Ga3N2P (#156), In dopant on a Ga site (next to 1 N), 1 in 12 | r2SCAN meta-GGA | lattice constant a: 3.412 Å | lattice constant c: 8.571 Å | mean distance from the doped site to its nearest neighbour: 2.120 Å | change in volume per atom: 2.452 %
Ba2Zn7Al (#115) | r2SCAN meta-GGA | lattice constant a: 4.466 Å | lattice constant c: 11.08 Å
Sr3RuC4 (C2/m) | r2SCAN meta-GGA | lattice constant a: 16.50 Å | lattice constant b: 3.812 Å | lattice constant c: 4.840 Å | density: 4.587 g/cm³ | mean distance to the nearest neighbour: 1.928 Å | β of the conventional cell: 101.5 °
ZnInGa (#12) | DFT (PBEsol) | lattice constant a: 9.762 Å | lattice constant b: 3.985 Å | lattice constant c: 7.236 Å | density: 7.164 g/cm³ | mean distance to the nearest neighbour: 2.650 Å | β of the conventional cell: 124.6 °
Ti5Ge2Si (Fmmm), Bi substituting for Si, 1 in 4 | r2SCAN meta-GGA | lattice constant a: 9.401 Å | lattice constant b: 9.400 Å | lattice constant c: 11.73 Å | mean distance from the doped site to its 10 nearest neighbours: 2.895 Å | change in volume per atom: 2.400 %
Ti5Ge (C2/m), Sc substituting for Ti (site 1 of 3), 1 in 30 | r2SCAN meta-GGA | lattice constant a: 3.965 Å | lattice constant b: 13.04 Å | lattice constant c: 3.857 Å | mean distance from the doped site to its 12 nearest neighbours: 2.915 Å | change in volume per atom: 1.026 %
Pb3Cd5S6Te2 (Cm), P substituting for S (site 2 of 6), 1 in 12 | r2SCAN meta-GGA | lattice constant a: 29.47 Å | lattice constant b: 4.307 Å | lattice constant c: 7.272 Å | mean distance from the doped site to its 4 nearest neighbours: 2.563 Å | change in volume per atom: -0.463 %
MoPd2Ge3 (Pmc21) | r2SCAN meta-GGA | lattice constant a: 3.557 Å | lattice constant b: 9.415 Å | lattice constant c: 5.658 Å | density: 9.231 g/cm³ | mean distance to the nearest neighbour: 2.507 Å | shortest distance between two atoms: 2.468 Å
GeP (#166) | r2SCAN+D3(BJ) | lattice constant a: 3.621 Å | lattice constant c: 22.92 Å | density: 3.965 g/cm³ | mean distance to the nearest neighbour: 2.336 Å | mean spacing of the layers: 7.641 Å [measured: GeP (tetragonal high-pressure phase (distorted NaCl), quenched, I4mm): density = 4.9 g/cm³ (X-ray density)]
In2Al2NP3 (Pmm2), As substituting for P (site 1 of 2), 1 in 12 | r2SCAN meta-GGA | lattice constant a: 3.898 Å | lattice constant b: 7.686 Å | lattice constant c: 5.366 Å | mean distance from the doped site to its 4 nearest neighbours: 2.492 Å | change in volume per atom: 0.678 %
Hg7Se2Te5 (#8), Bi dopant on a Te site (site 2 of 5), 20% Bi | r2SCAN meta-GGA | lattice constant a: 15.21 Å | lattice constant b: 4.524 Å | lattice constant c: 13.88 Å | mean distance from the doped site to its 4 nearest neighbours: 2.857 Å | change in volume per atom: 0.657 %
HfPd2Te6 (#164) | r2SCAN+D3(BJ) | lattice constant a: 4.015 Å | lattice constant c: 17.38 Å
Mg2Cd2Se3Te (#5), Cu dopant on a Cd site, 1 in 8 | r2SCAN meta-GGA | lattice constant a: 13.54 Å | lattice constant b: 6.139 Å | lattice constant c: 6.143 Å | mean distance from the doped site to its 4 nearest neighbours: 2.491 Å | change in volume per atom: -1.891 %
Cd2ZnSeTe2 (#8) | HSE06 hybrid DFT | lattice constant a: 14.67 Å | lattice constant b: 4.438 Å | lattice constant c: 6.289 Å | density: 5.590 g/cm³ | mean distance to the nearest neighbour: 2.605 Å | β of the conventional cell: 115.1 °
LaOH (R-3m), Cl substituting for O, 1 in 8 | HSE06 hybrid DFT | lattice constant a: 4.140 Å | lattice constant c: 19.90 Å | mean distance from the doped site to its 4 nearest neighbours: 2.732 Å | change in volume per atom: 5.137 %
K2NaNbSe4, (100) film, about 12 Å thick (on the ordered crystal's own axes) | DFT (PBEsol) | lattice constant a: 7.275 Å | lattice constant b: 7.968 Å | mean distance to the nearest neighbour: 2.686 Å | height between the outermost atoms: 10.60 Å